Simulation summary

Bi₃PtSr in Pmn2₁; r²SCAN+rVV10; resistivity times mean free path along worst axis 26.8 ×10⁻¹⁶ Ω m²
Ba₆P₃O in Cmc2₁; r²SCAN+rVV10; magnetisation 0.029 T; spin polarisation at Fermi level 70 %
RuFe₂Ti₃ in P4/mmm; DFT (r2SCAN); net moment 0.0 μB/atom
AuLaCaGe in F4̄3m; DFT (r2SCAN); mean Bader charge (Ca) 1.38 e; mean Bader charge (La) 1.49 e; mean Bader charge (Au) -1.30 e; mean Bader charge (Ge) -1.58 e
Sc2ZrNiCu2Ga3 in Amm2; DFT (r2SCAN); absorption of a small sphere in water (400 to 700 nm) 14 μm²/μm³; absorption of a small sphere in water (700 to 1350 nm) 4.5 μm²/μm³
NpHo₃Cs₃S₈ in R3̄m; r²SCAN+rVV10; mean electron mass 3.50 m_e
Pt₂RhV in Ama2; DFT (r2SCAN); states at the Fermi level per eV per atom of its element (V 3d) 1.02; states at the Fermi level per eV per atom of its element (Rh 4d) 0.84; states at the Fermi level per eV per atom of its element (Pt 5d) 0.52
PuNa₄O₅ in I4/m; r²SCAN+U; sizes of spin moments (with spin-orbit coupling, Pu) 1.82 μB